{"formula": "NiPtAgCuRu4", "sg": "Pmm2", "xc": "SOGGA", "volume [Å³ per atom]": 13.2}
{"formula": "Ni4BSi", "sg": "#123", "xc": "PET-OMat-S (machine-learned potential)", "volume [Å³ per atom]": 10.9}
{"formula": "BaHfBi2O8", "sg": "#12", "xc": "r2SCAN0", "calculated band gap [eV]": 3.17}
{"formula": "Ru2RhAl", "sg": "P4/mmm", "xc": "DFT (r2SCAN)", "elastic constant C13 [GPa]": 203.4, "elastic constant C33 [GPa]": 376.4, "elastic constant C44 [GPa]": 142.0, "Poisson's ratio (Hill average)": 0.333, "longitudinal speed of sound in a polycrystal [km/s]": 6.186, "transverse speed of sound in a polycrystal [km/s]": 3.093}
{"formula": "Cs3Rb2CuBiSb", "sg": "R3m", "case": "at 2 GPa", "xc": "BEEF-vdW", "mean electron effective mass [electron masses]": 0.19}
{"formula": "Ni2AgSn", "sg": "#38", "xc": "SevenNet-0 (machine-learned potential)", "remark": "doubtful: it relaxed to a cell whose proportions differ from the given one's by over 8%", "formation energy [eV per atom]": -0.01}
{"formula": "Pt4S6SeTe", "sg": "#156", "xc": "r2SCAN+rVV10", "formation energy [eV per atom]": -0.45}
{"formula": "Bi4SeSTe4", "sg": "#6", "xc": "r2SCAN+D3(BJ)", "formation energy [eV per atom]": -0.30}
{"formula": "In3AlSbP2As", "sg": "#46", "case": "(001) plane strained biaxially by +2%", "xc": "hybrid DFT (HSE06)", "volume [Å³ per atom]": 27.6}
{"formula": "Ti4O5", "sg": "#87", "case": "(100) plane strained biaxially by -2%", "xc": "hybrid DFT (HSE06)", "calculated band gap [eV]": 0.00}
{"formula": "RbTlSc2S4", "sg": "#187", "xc": "hybrid DFT (HSE06)", "bulk modulus [GPa]": 53}
{"formula": "Ba2IrPtIn4", "sg": "Amm2", "case": "+2% uniaxial strain along [010]", "xc": "DFT (r2SCAN)", "remark": "doubtful", "lattice constant c [Å]": 11.60, "shortest distance from Ba to its first shell of neighbours [Å]": 3.109}
{"formula": "USn3", "sg": "#123", "xc": "PBEsol+SOC", "density of states within about 0.4 eV of the Fermi level [states/eV per atom]": 1.376, "largest spin moment on one atom [μB]": 1.330, "largest orbital moment on one atom, in size [μB]": 1.839}
{"formula": "Sc2In", "sg": "#139", "xc": "DFT (PBEsol)", "density of states within about 0.2 eV of the Fermi level [states/eV per atom]": 1.151, "mean Fermi velocity [10⁵ m/s]": 2.173}
{"formula": "RuRhP", "sg": "#216", "xc": "MS1", "density of states within about 0.2 eV of the Fermi level [states/eV per atom]": 0.917, "mean Fermi velocity [10⁵ m/s]": 4.919}
{"formula": "LiAlSiGeO6", "sg": "#3", "case": "+1% equibiaxial strain in (010), other strain components zero", "xc": "DFT (PBEsol)", "hole mass (harmonic mean over directions) [m_e]": 2.502, "energy relative to the unstrained cell [meV/atom]": 2.170, "mean in-plane stress, positive in tension [GPa]": 2.525}